DFT results

At the VASP (mBJ) level, 0.95 µm of GaP, doped to 1e15 cm⁻³ shows a reverse breakdown voltage V_BR of 51.8 V and an electron drift velocity at breakdown of 0.664 10⁷ cm/s.

According to Quantum ESPRESSO (PBE), a 10 µm thick 4H-C layer doped at 1 × 10¹⁶ cm⁻³ has a reverse breakdown voltage V_BR of 2120 V, an electron drift velocity at breakdown of 1.34 10⁷ cm/s and a minimum hole energy for impact ionisation of 6.50 eV.

According to PBE bands corrected to HSE06 with PBE electron-phonon scattering, in energy-diffusion and device equations, a 20 µm, 2×10¹⁵ cm⁻³ doped 2H-SiC drift layer has a reverse breakdown voltage V_BR of 2170 V.

According to VASP (PBE), a 1-micrometre layer of AlP containing 1 × 10¹⁵ dopant atoms per cubic centimetre has a reverse breakdown voltage V_BR of 57.2 V, an ionization threshold energy for electrons of 3.20 eV and an electron drift velocity at breakdown of 0.830 10⁷ cm/s.

At the VASP (mBJ) level, a 20-micron zincblende Al3InN4 film with a doping level of 2 x 10^15 cm^-3 shows a reverse breakdown voltage V_BR of 5150 V, an E_max at breakdown of 2.97 MV/cm, a log10 of the tunneling current at the breakdown voltage of -13.5 A/cm², a field required for an electron-initiated impact ionization coefficient of 10⁴/cm of 3.47 MV/cm and an electron drift velocity at breakdown of 0.959 10⁷ cm/s.

According to PBE bands corrected to HSE06 with PBE electron-phonon scattering, in energy-diffusion and device equations, a 20-micron zincblende BN film with a doping level of 2.5 x 10^15 cm^-3 has a reverse breakdown voltage V_BR of 6370 V.

According to Quantum ESPRESSO (PBE), 12 µm of 3C-BP, doped to 2e15 cm⁻³ has a reverse breakdown voltage V_BR of 459 V, an E_max at breakdown of 0.614 MV/cm, a field required for an electron-initiated impact ionization coefficient of 10⁴/cm of 0.762 MV/cm and an electron drift velocity at breakdown of 1.34 10⁷ cm/s.

At the VASP (mBJ) level, 0.7 µm of AlGaAs2, doped to 5e15 cm⁻³ shows a reverse breakdown voltage V_BR of 30.5 V and an ionization threshold energy for electrons of 3.13 eV.

According to VASP (mBJ), doped Al4AsSb3 (2.2e16 cm⁻³, 1.4 µm thick) has a reverse breakdown voltage V_BR of 42.4 V, an ionization threshold energy for electrons of 2.79 eV and an electron drift velocity at breakdown of 0.541 10⁷ cm/s.

According to Quantum ESPRESSO (PBE), a 9 µm, 2×10¹⁵ cm⁻³ doped 2H-BN drift layer has a reverse breakdown voltage V_BR of 3920 V, an E_max at breakdown of 4.60 MV/cm, a field required for an electron-initiated impact ionization coefficient of 10⁴/cm of 8.73 MV/cm and an electron drift velocity at breakdown of 1.51 10⁷ cm/s.

According to diode avalanche simulation with ionisation coefficients from HSE06-matched PBE bands and PBE phonons, a 1.45-micrometre layer of Al3GaSb4 containing 1 × 10¹⁵ dopant atoms per cubic centimetre has a reverse breakdown voltage V_BR of 37.8 V.

According to VASP (PBE), a 0.8-micrometre layer of Al3GaP4 containing 1 × 10¹⁵ dopant atoms per cubic centimetre has a reverse breakdown voltage V_BR of 44.3 V, an electron drift velocity at breakdown of 0.727 10⁷ cm/s and a field at which the hole ionization coefficient β equals 10⁴ cm⁻¹ of 0.573 MV/cm.

At the VASP (PBE) level, a 0.8-micrometre layer of AlAs containing 1 × 10¹⁵ dopant atoms per cubic centimetre shows a reverse breakdown voltage V_BR of 34.7 V, an ionization threshold energy for electrons of 2.98 eV and an electron drift velocity at breakdown of 0.714 10⁷ cm/s.

According to Quantum ESPRESSO (PBE), a 2H-AlGaN2 layer (7 µm, 1e16 cm⁻³ doping) has a reverse breakdown voltage V_BR of 1630 V, a log10 of the tunneling current at the breakdown voltage of -4.87 A/cm², a field required for an electron-initiated impact ionization coefficient of 10⁴/cm of 4.31 MV/cm and a minimum hole energy for impact ionisation of 3.90 eV.

At the PBE bands corrected to HSE06 with PBE electron-phonon scattering, in energy-diffusion and device equations level, a 10-µm-thick 4H-Al3GaN4 layer with a doping concentration of 8 × 10¹⁵ cm⁻³ shows a reverse breakdown voltage V_BR of 3950 V and an E_max at breakdown of 4.79 MV/cm.

According to PBE bands corrected to HSE06 with PBE electron-phonon scattering, in energy-diffusion and device equations, a 20-µm-thick 4H-BAs layer with a doping concentration of 3.7 × 10¹⁵ cm⁻³ has a reverse breakdown voltage V_BR of 576 V and an E_max at breakdown of 0.865 MV/cm.

At the VASP (PBE) level, a 1.6-micrometre layer of AlGa3As2P2 containing 1 × 10¹⁵ dopant atoms per cubic centimetre shows a reverse breakdown voltage V_BR of 61.1 V, a log10 of the tunneling current at the breakdown voltage of -18.6 A/cm² and an ionization threshold energy for electrons of 2.57 eV.

At the VASP (PBE) level, a 20 µm, 2×10¹⁵ cm⁻³ doped 2H-GaN drift layer shows a reverse breakdown voltage V_BR of 2610 V, an E_max at breakdown of 1.69 MV/cm, a log10 of the tunneling current at the breakdown voltage of -3.33 A/cm² and a minimum hole energy for impact ionisation of 3.05 eV.

At the VASP (mBJ) level, a 0.7-micrometre layer of In2AsP containing 1 × 10¹⁵ dopant atoms per cubic centimetre shows a reverse breakdown voltage V_BR of 28.2 V, a log10 of the tunneling current at the breakdown voltage of -5.42 A/cm², an ionization threshold energy for electrons of 3.02 eV, an electron drift velocity at breakdown of 0.458 10⁷ cm/s and a field at which the hole ionization coefficient β equals 10⁴ cm⁻¹ of 0.359 MV/cm.

According to VASP (PBE), a 20 µm, 2×10¹⁵ cm⁻³ doped 2H-AlN drift layer has a reverse breakdown voltage V_BR of 8790 V, an E_max at breakdown of 4.83 MV/cm, a log10 of the tunneling current at the breakdown voltage of -7.56 A/cm² and a minimum hole energy for impact ionisation of 5.59 eV.

At the diode avalanche simulation with ionisation coefficients from HSE06-matched PBE bands and PBE phonons level, a 0.5-micrometre layer of AlIn3As4 containing 1 × 10¹⁵ dopant atoms per cubic centimetre shows a reverse breakdown voltage V_BR of 18.8 V.

At the VASP (mBJ) level, a 1.25-micrometre layer of Al3InP4 containing 1 × 10¹⁵ dopant atoms per cubic centimetre shows a reverse breakdown voltage V_BR of 88.9 V, an ionization threshold energy for electrons of 3.56 eV and an electron drift velocity at breakdown of 0.629 10⁷ cm/s.

At the diode avalanche simulation with ionisation coefficients from HSE06-matched PBE bands and PBE phonons level, a 1.25-micrometre layer of AlGa3As3P containing 1 × 10¹⁵ dopant atoms per cubic centimetre shows a reverse breakdown voltage V_BR of 50.7 V.

At the VASP (PBE) level, a 0.92-micrometre layer of Ga4AsP3 containing 1 × 10¹⁵ dopant atoms per cubic centimetre shows a reverse breakdown voltage V_BR of 36.8 V and a field at which the hole ionization coefficient β equals 10⁴ cm⁻¹ of 0.373 MV/cm.